Task: estimate the r2SCAN result for a Zr dopant on an Al site (6-fold site) in δ-Al₃Ni₂ (1 in 18).
Answer: length of lattice vector a 4.054 angstrom, lattice parameter c 4.873 angstrom, average of the 6 shortest interatomic distances from the doping site 2.501 angstrom and relative change in volume per atom 2.645 %

Q: What does PBEsol give for a neutral Zn vacancy (next to 4 Sc and 4 Zr) in ScZr2Zn3 [P4/mmm] (24-atom cell)?
A: The density of electronic states g(E) within roughly 0.4 eV on either side of the Fermi level is 0.847 states/eV per atom.